Calculated properties

Crystal  Symmetry  System  Functional  Remark  Result
WC-type ZrTe  -  biaxially strained by -0.75% in the (0001) plane  PBE  -  ΔE vs. the undeformed cell 1.118 meV atom⁻¹; mean in-plane normal stress in the tension-positive convention -0.918 GPa; average Fermi velocity 2.648 10⁵ m/s
Sr2TiMnO6  #123  -  SevenNet-l3i5 (machine-learned potential)  not the ground state  atomic volume 12.0 A^3/atom
Gd3Si2S8Br  C2/c  -  PBE+U  -  maximum site-projected spin moment 6.870 μ_B
AlSb  #59  biaxially strained by +1.6% in the (100) plane  PBE  -  distance from Al to its farthest first-shell neighbor 2.905 angstrom; (100) out-of-plane strain -1.768 %